Si-Si bond cleavage in Si(SiH₃)₂(OH)-SiH₃ (a cluster model of silicon) by HF in aqueous solution, 2 further explicit waters, etchant at 1 mol/L, associative path
functional: ωB97M-V/SMD//B3LYP-D4
remark: this method missed its lab check
ΔG‡ at 25 °C (maximum rise in G from the reactants or any prior minimum): 105.9 kJ/mol
base-10 logarithm of the per-bond Eyring rate in s⁻¹ at 25 °C and an etchant concentration of 1 mol L⁻¹: -5.8
Eyring log(k2/M⁻¹ s⁻¹) per bond at 25 °C and infinite dilution: -5.8

aqueous cleavage of the Si-Si bond of SiH2(OH)-SiH2BH3⁻ (a cluster model of boron-doped silicon) by OH⁻, 3 further explicit waters, etchant at 1 mol/L, an alternative to the lowest path found, associative path
functional: LC-ωPBE-D3(BJ)/SMD//B3LYP-D4
remark: this method missed its lab check; continuum solvation is poor at so high a charge
ΔG‡ at 25 °C (maximum rise in G from the reactants or any prior minimum): 112.0 kJ/mol

the aqueous cleavage of the Si-C bond of Si(CH2SiH3)2F-CH2SiH3 (a cluster model of SiC or SiCO) by HF, 3 further explicit waters, etchant at 1 mol/L, associative path
functional: LC-ωPBE-D3(BJ)/SMD//B3LYP-D4
remark: this method missed its lab check
ΔG‡ at 25 °C (maximum rise in G from the reactants or any prior minimum): 174.3 kJ/mol
base-10 logarithm of the per-bond Eyring rate in s⁻¹ at 25 °C and an etchant concentration of 1 mol L⁻¹: -17.7

aqueous-phase oxidation by H₂O₂ of the Si-H bond in silicon modeled as a Si(SiH₃)(OH)₂-H cluster, 3 further explicit waters, etchant at 1 mol/L, multistep oxidation
functional: LC-ωPBE-D3(BJ)/SMD//B3LYP-D4
remark: this method missed its lab check
ΔG‡ at 25 °C (maximum rise in G from the reactants or any prior minimum): 140.8 kJ/mol
base-10 logarithm of the per-bond Eyring rate in s⁻¹ at 25 °C and an etchant concentration of 1 mol L⁻¹: -11.9

the aqueous cleavage of the Si-N bond of Si(NH2)2F-NHSiH3 (a cluster model of silicon nitride) by water (helped by NH4⁺), 3 further explicit waters, etchant at 1 mol/L, associative path
functional: LC-ωPBE-D3(BJ)/SMD//B3LYP-D4
remark: this method missed its lab check; ωB97M-V's Si-N barriers are far below those from measured etch rates
ΔG‡ at 25 °C (maximum rise in G from the reactants or any prior minimum): 47.8 kJ/mol
base-10 logarithm of the per-bond Eyring rate in s⁻¹ at 25 °C and an etchant concentration of 1 mol L⁻¹: 4.4

Si–O bond cleavage in the silicon cluster model Si(SiH₃)₃-OH by H₃PO₄ in aqueous solution, 3 further explicit waters, etchant at 1 mol/L, direct path with no adduct
functional: ωB97M-V/C-PCM//B3LYP-D4
remark: this method missed its lab check
ΔG‡ at 25 °C (maximum rise in G from the reactants or any prior minimum): 62.6 kJ/mol
base-10 logarithm of the per-bond Eyring rate in s⁻¹ at 25 °C and an etchant concentration of 1 mol L⁻¹: 1.8

Ge-Si scission by HF with HOAc (aqueous, SiGe modeled as the cluster GeH₂(SiH₃)-SiH₃), 3 further explicit waters, etchant at 1 mol/L, its parts already together, direct path with no adduct
functional: LC-ωPBE-D3(BJ)/SMD//B3LYP-D4
remark: this method missed its lab check; ωB97M-V's barriers for Ge and SiGe are far above those from measured etch rates
ΔG‡ at 25 °C (maximum rise in G from the reactants or any prior minimum): 173.4 kJ/mol
log10 of the Eyring rate constant per bond (s⁻¹) at 25 °C and 1 M preassociated etchant: -17.6

aqueous GeCl₃-OGeH₃ + HF + H₃O⁺ reaction (Ge–O cleavage, GeO₂ cluster model), 3 further explicit waters, etchant at 1 mol/L, its parts already together, associative path
functional: PBE0-D3(BJ)/SMD//B3LYP-D4
remark: this method missed its lab check
ΔG‡ at 25 °C (maximum rise in G from the reactants or any prior minimum): 54.4 kJ/mol
log10 of the Eyring rate constant per bond (s⁻¹) at 25 °C and 1 M preassociated etchant: 3.3